## MnInAlSe4 (space group I-4)
r2SCAN+rVV10 results
net spin moment: 0.00 μB per atom

## RbLi(N3)2 (space group I4/mcm)
DFT-r2SCAN results
net spin moment: 0.00 μB per atom

## CrRh (space group P4/mmm)
DFT-PBE results
net spin moment: 0.00 μB per atom

## ordered Hf0.5Ti0.5O2 (space group P2/c)
r2SCANh results
net spin moment: 0.00 μB per atom

## NiTcO3 (space group R-3)
DFT-r2SCAN results
remark: the magnetic order is undecided
net spin moment: 0.00 μB per atom

## sodium manganese cobalt phosphide (Na2MnCoP2) (space group P4/nmm)
DFT-r2SCAN results
net spin moment: 0.00 μB per atom

## chalcopyrite Ga0.5Al0.5As
DFT-HSE06 results
net spin moment: 0.00 μB per atom

## barium aluminum germanide (BaAl2Ge4) (space group I4/mmm)
DFT-r2SCAN results
net spin moment: 0.00 μB per atom

## sodium niobium chloride (NaNbCl6) (space group P312)
r2SCAN+rVV10 results
net spin moment: 0.00 μB per atom

## MoCl3·H2O (space group P-1)
DFT-PBE results
net spin moment: 0.43 μB per atom

## CrTiNbO6 (space group P42nm)
r2SCAN+U results
net spin moment: 0.00 μB per atom

## NbMoO2F4 (space group P-1)
r2SCAN+U results
net spin moment: 0.00 μB per atom